Calculated properties

HSE06 gives tin substituting for aluminum (Sn_Al) (next to 6 Al and 6 Ga) in Ga2Al3 (R-3m) (1 in 21) a DOS within ~0.4 eV of E_F of 0.334 states/eV per atom.
PET-OMAD-S (machine-learned potential) predicts that a neutral indium vacancy defect (Vac_In) in InAs (P42/mnm) (32-atom cell, In-rich) has a defect formation enthalpy ΔH_f of 2.91 eV.
LDA gives the (100) facet of Zr2ZnAl (I4/mmm) (4.3 Å film) (remark: doubtful: it includes the strain energy of another functional's geometry) an E_surf of 1.98 J m⁻².
PBEsol gives Ni6InAl (P4/mmm) a unit-cell edge length a of 3.615 Å, a c-axis length of 7.162 Å, a D_calc of 8.764 g/cm^3, a mean distance to the closest neighbouring atom of 2.491 Å and an avg. distance from Al to its 12 NNs of 2.498 Å.
r²SCAN+D3(BJ) predicts that strontium substituting for lanthanum (Sr_La) in Mg2LaAg (F-43m) (1 in 8) has a DOS within ~0.4 eV of E_F of 0.591 states/eV per atom.
LDA gives the (001) facet of CdS (P42/mnm) (10.4 Å film) an electron affinity χ of 4.74 eV. As measured, CdS (P63mc) has an electron affinity of 4.5 eV (approximate value).
r²SCAN+SOC gives platinum substituting for aluminum (Pt_Al) (6-fold site) in δ-Al3Ni2 (P-3m1) (1 in 18) an energy of substitution of 1.38 eV.
LDA predicts that a neutral S vacancy (site 8 of 8) in Hf2ZrTiS8 (P3m1) (36-atom cell) has a max. atomic spin moment m_s of 0.000 Bohr magnetons.
PBEsol gives MgPb3S2Se2 (R-3m) a bulk modulus B_0 of 60 GPa.
r²SCAN gives CuGaSn2O6 (R3) (remark: doubtful: the average over energy may be far from the value at the Fermi level itself, and can even change the other way) a DOS within ~0.4 eV of E_F of 0.592 states/eV per atom.
HSE06 predicts that titanium substituting for niobium (Ti_Nb) in LiNbTe2 (P63/mmc) (1 in 8) (remark: doubtful: it includes the strain energy of another functional's geometry) has an energy of substitution of -0.26 eV.
LDA predicts that a neutral oxygen vacancy defect (Vac_O) (site 1 of 3) in Mg2CdO3 (Cc) (36-atom cell, from the pure elements) (remark: doubtful: it includes the strain energy of another functional's geometry) has a defect formation enthalpy ΔH_f of 4.25 eV.